First-principles data

LuMg(110) on top of La4Ti3O12(10-14)
functional: r²SCAN+rVV10 with HSE06 band edges
remark: this method failed a lab check: a barrier's change between two metals on one substrate
electron barrier: 0.510 eV
hole barrier: 3.99 eV

LaYO3(100) on top of Lu2O3(110)
functional: r²SCAN+rVV10
work of separation: 1.58 J/m²
shortest distance across: 2.05 Å
interface dipole: 0.636 eV

SrZrN2(10-14) on top of hexagonal CdSe(10-10)
functional: r²SCAN+rVV10
work of separation: 0.970 J/m²
shortest distance across: 2.25 Å
interface dipole: -2.19 eV

In(110) on top of ZrRu(100), coincidence cell 4
functional: r²SCAN+rVV10
work of separation: 3.65 J/m²
shortest distance across: 2.84 Å
contact potential: -0.215 eV